DFT results

r2SCAN+rVV10 gives Bi2SbS4Br (C2/m) a calculated band gap of 0.3 eV.

DFT-HSE06 predicts that La3BiO6 (R-3) has a calculated band gap of 3.9 eV.